Simulation summary

titanium diffusion in bulk body-centered cubic tungsten by RPBE (remark: the same calculation in r2SCAN missed its lab check) → migration energy of the Ti–vacancy pair on W sites 1.75 eV